Task: estimate the r²SCAN+rVV10 result for the band of the symmetric Ge-H stretch of GeH3 bonded to Ge (one mode per cell) at the reacting site after the step Ge2H6(g) → GeH3* + GeH3* (at the two atoms of one dimer (bare Si and bare Ge)) on otherwise hydrogen-saturated 2×1 silicon (001) surface (cell area 2.4 nm²) (remark: the product may have lower forms).
Answer: ω_harm 2120 cm⁻¹, Morse-estimated fundamental ν01 2042 cm⁻¹ and harmonic vibrational frequency upon H-to-D isotopic substitution 1503 cm⁻¹

Q: What does ωB97X-D3(BJ) give for the product complex of the gas-phase abstraction SiH(N(CH3)2)3 + F → Si(N(CH3)2)3 + HF (total electron spin 1/2)?
A: The entropy relative to the separated reactants at 298 K and 1 bar is -104.3 J/(mol K), the Hirshfeld group charge Q of the atoms originating from the first reactant is 0.29 e and the sum of atomic spin populations over the first reactant is 1.00.

Q: What does ωB97M-V//r²SCAN+rVV10 give for SiH3(NiPr2) on pristine rutile-type TiO2(110) (not dissociated, surface concentration 0.87E14 cm-2) (remark: not checked against measurements; depends on the slab's thickness; at best metastable, as a reacted form is lower in r2SCAN+rVV10)?
A: The adsorption energy (negative if bound) is -1.06 eV.

Q: What does DFT-r2SCAN give for La diffusing by the vacancy mechanism in cubic HfC (hafnium monocarbide) in Fm-3m (Hf-site substitutional–vacancy pair, vacancy also on the Hf site)?
A: The net atomic charge of La from Bader analysis, lowest-energy state is 1.37 e, the magnetic moment of La in the lowest-energy state is 0 Bohr magnetons, the ΔV_rel (ground state) is 4.7 Å^3, the minimum La-C distance in the ground state is 2.48 Å and the minimum La-Hf distance in the ground state is 3.22 Å.

Task: estimate the DFT-r2SCAN result for C trapped at a vacancy of N in Nb2N in P-31m (the lowest of the inequivalent N sites, C next to 6 Nb) (remark: rough, from a coarse k-mesh).
Answer: relaxation volume 1.1 Å^3

Task: estimate the DFT-PBEsol result for polar orthorhombic (Pca21) ZrO2 with C on 3.12% of the anion sites and compensating vacancies on 3.12% of the O sites (stress-free Zr32C2O60 supercell, lowest-barrier unconstrained polarization reversal pathway found in 32 f.u.) (remark: not checked against measurements; its saddle is one of uniform reversal).
Answer: energy barrier for polarization reversal 44.5 meV per formula unit

Task: estimate the HSE06 ΔSCF on r²SCAN+rVV10 geometries result for a Zr atom (in a molecule with no bond to the surface; bonded to 3 N and 5 C) of intact adsorbed ZrCp(NMe2)3 on α-cristobalite SiO2(101) surface with 4.9 single silanol groups per nm² (adsorbate coverage of 0.61 per nm²) (remark: not checked against measurements; at best metastable, as a reacted form is lower; less sure for a transition metal in a compound).
Answer: Zr 3d5/2 CLS relative to gas-phase ZrCp(NMe2)3 reference (Zr bonded to 3 N and 5 C) 0.73 eV

Q: What does DFT-HSE06 give for the complex formed by an Al-for-Ga substitution and a Zn-for-Ga substitution (Al_{Ga}–Zn_{Ga}) in hexagonal gallium(III) nitride (total magnetic moment 1 μB for q = 0 and 0 μB for q = -1)?
A: The generalized coordinate change ΔQ, charge states 0/-1 is 1.68 amu^½ Å and the peak atomic displacement for the 0/-1 charge-state pair is 0.15 Å.